Simulation summary

With DFT (PBEsol), we obtain for TaMoInC (tantalum molybdenum indium carbide) in No. 164 a lowest q = 0 optical phonon frequency ν$_{opt}$ (minus sign if imaginary) of 60.79 cm^-1, a phonon-induced electrical resistivity parallel to the basal plane at 300 K of 25.85 μΩ-cm, a phonon-limited resistivity along the c axis at 300 K of 194.9 μΩ-cm, an EPC constant λ of 0.610 and an average distance an electron travels between collisions at 300 K of 4.118 nm.
Calculations on Pt$_{2}$RhAl intermetallic in No. 123 with DFT (r2SCAN) yield a lowest q = 0 optical phonon frequency ν$_{opt}$ (minus sign if imaginary) of 94.34 cm^-1.
With r²SCAN+SOC, we obtain for La$_{2}$YMg intermetallic in No. 47 a heat of formation of -0.01 eV atom⁻¹.
Calculations on Pd$_{3}$TeSe$_{5}$ in No. 146 with rVV10 yield a lowest q = 0 optical phonon frequency ν$_{opt}$ (minus sign if imaginary) of 88.00 cm^-1.
With DFT (PBEsol), we obtain for orthorhombic Ti₂SSeTe₂ in Imm2 a V/N of 24.1 Å³ per atom.
With DFT (PBEsol), we obtain for Al$_{2}$InP$_{2}$As in No. 44 a lowest q = 0 optical phonon frequency ν$_{opt}$ (minus sign if imaginary) of 77.38 cm^-1.
With DFT (r2SCAN), we obtain for Mg$_{5}$Sn$_{3}$Se$_{8}$ (magnesium tin selenide) in No. 166 a m$_{e}$* of 0.23 m₀.
With HLE16, we obtain for Hg$_{5}$Mg$_{2}$STe$_{6}$ in No. 160 a calculated energy gap of 0.00 eV.
Calculations on BaMgAl$_{3}$ intermetallic in No. 119 with MS-PBEl yield a heat of formation of -0.21 eV atom⁻¹.
Calculations on ZrNbAl$_{2}$Ga$_{2}$ intermetallic in No. 44 with DFT (PBEsol) yield a near-Fermi-level density of states (DOS, window half-width ≈ 0.4 eV) of 0.378 states/eV per atom, a Hill-averaged shear modulus G$_{H}$ of 89.03 GPa, an E$_{Hill}$ of 219.3 GPa, a maximum zone-centre phonon frequency ω$_{max}$ of the modelled cell of 473.6 cm^-1, a mixing enthalpy with respect to F$\bar{4}$3m ZrNbAl$_{4}$ and F$\bar{4}$3m ZrNbGa$_{4}$ of -33.68 meV atom⁻¹ and a Poisson's ratio ν$_{H}$ in the Hill approximation of 0.232.
With DFT (r2SCAN), we obtain for Na$_{2}$TlCl$_{3}$ (sodium thallium chloride) in No. 71 (remark: without LO-TO splitting) a top zone-centre optical mode of 182 cm^-1.
Calculations on monoclinic AuAgBaF₆ in No. 5 with DFT (r2SCAN) yield a shortest Ag nearest-neighbour distance of 2.151 Å and a maximum distance from Ag to its first-shell neighbors of 2.403 Å.
Calculations on Sc$_{4}$Se$_{3}$SCl$_{4}$ in No. 42 with rVV10 yield a V/N of 24.6 Å³ per atom.
Calculations on Ba2SnPbO6 in C2/m (+2% uniaxial strain along [100]) with hybrid DFT (HSE06) yield a lowest q = 0 optical phonon frequency ν$_{opt}$ (minus sign if imaginary) of -33.16 cm^-1.
With hybrid DFT (HSE06), we obtain for Rb2NaInI4 in P2/m a calculated energy gap of 3.46 eV.
Calculations on ScAgIn intermetallic in No. 38 with WC yield a near-Fermi-level density of states (DOS, window half-width ≈ 0.4 eV) of 0.723 states/eV per atom.
Calculations on BaCaBiTaO6 in Cm with r²SCAN+rVV10 yield a heat of formation of -2.80 eV atom⁻¹.
Calculations on SrCaMgSe$_{3}$ (strontium calcium magnesium selenide) in No. 15 with r²SCAN+SOC yield a heat of formation of -1.99 eV atom⁻¹.
Calculations on Ti$_{2}$MoAl$_{3}$ intermetallic in No. 10 with DFT-LDA yield a near-Fermi-level density of states (DOS, window half-width ≈ 0.4 eV) of 0.638 states/eV per atom.
Calculations on GaPTe$_{2}$Se$_{2}$ in No. 1 with PET-OMAD-S (machine-learned potential) (remark: doubtful: it relaxed to a cell whose proportions differ from the given one's by over 8%) yield a Hill-averaged shear modulus G$_{H}$ of 13.64 GPa, an E$_{Hill}$ of 33.44 GPa, a Poisson's ratio ν$_{H}$ in the Hill approximation of 0.226, a polycrystalline longitudinal elastic wave velocity v$_{l}$ of 2.740 km/s, a speed of sound (shear waves, polycrystal) of 1.631 km/s and a Debye temperature from elastic constants of 177.6 K.
With PET-OMAD-S (machine-learned potential), we obtain for ZrW$_{5}$N$_{6}$ (zirconium tungsten nitride) in No. 164 (remark: without LO-TO splitting) a top zone-centre optical mode of 564 cm^-1.
Calculations on Fe6InSi in P4/mmm with DFT (r2SCAN) (remark: doubtful: it relaxed to a cell whose proportions differ from the given one's by over 8%) yield a lowest q = 0 optical phonon frequency ν$_{opt}$ (minus sign if imaginary) of 103.6 cm^-1.
With hybrid DFT (HSE06), we obtain for HfZr3N in Pm-3m a calculated energy gap of 0.00 eV.
With hybrid DFT (HSE06), we obtain for Al$_{3}$GaN$_{3}$P in No. 38 (uniaxial [010] strain of -1.5%) a calculated energy gap of 0.45 eV.
Calculations on HgZn4S4Se in Imm2 with PET-OMat-S (machine-learned potential) yield a bulk modulus of 61 GPa.
Calculations on Mg$_{2}$CdZnO$_{4}$ (magnesium cadmium zinc oxide) in No. 8 (under biaxial strain of +1% in the (001) plane, other dimensions fixed) with hybrid DFT (HSE06) yield a calculated minimum direct energy gap of 2.915 eV.
Calculations on BaSr$_{2}$Lu$_{4}$O$_{9}$ (barium strontium lutetium oxide) in No. 146 with MACE-MPA-0 (machine-learned potential) yield a stiffness matrix element C44 of 46.25 GPa, a maximum zone-centre phonon frequency ω$_{max}$ of the modelled cell of 670.2 cm^-1, a mixing enthalpy with respect to R3 Ba$_{3}$Lu$_{4}$O$_{9}$ and R3 Sr$_{3}$Lu$_{4}$O$_{9}$ of -12.09 meV atom⁻¹, a Poisson's ratio ν$_{H}$ in the Hill approximation of 0.282, a polycrystalline longitudinal elastic wave velocity v$_{l}$ of 5.057 km/s and a speed of sound (shear waves, polycrystal) of 2.789 km/s.
With DFT-LDA, we obtain for CdSiN$_{2}$ in No. 122 (remark: without LO-TO splitting) a top zone-centre optical mode of 911 cm^-1.
With r²SCAN+rVV10, we obtain for NbHfS$_{2}$Te$_{2}$ in No. 156 a V/N of 25.2 Å³ per atom.
With DFT (r2SCAN), we obtain for Rb$_{2}$LiScF$_{6}$ (rubidium lithium scandium fluoride) in No. 225 a V/N of 14.3 Å³ per atom.
With DFT (r2SCAN), we obtain for YCu$_{3}$Zn$_{2}$ intermetallic in No. 65 an EPC constant λ of 0.447 and an average distance an electron travels between collisions at 300 K of 7.100 nm.
With hybrid DFT (HSE06), we obtain for Ti$_{3}$Ru intermetallic in No. 223 a calculated energy gap of 0.00 eV.